Computed values

Calculations on a vacant O site with 2 neighboring Hf exchanged for 2 La near the boundary between an amorphous HfO2 film and the underlying amorphous In3GaZn2O8 (within non-crystalline HfO2, 0.1 Å from interface no. 1) with HISS (remark: one site in one model; a metastable level in HSE06; involves a charge at which the stack's own anions bond to each other; the same calculation in HSE06 missed its lab check) yield a transition level above valence band of amorphous In3GaZn2O8 (+2/+1) of 1.79 eV.

Calculations on O-site C near the a-Al2O3/a-In3GaZn2O8 interface (within non-crystalline Al2O3, 0.3 Å from interface no. 1) with HSE06 (remark: one site in one model; one charge is only metastable; includes a wider rearrangement of the stack; an unsure charge correction; this method missed its lab check) yield a transition level above valence band of amorphous In3GaZn2O8 (+6/+4) of 2.69 eV.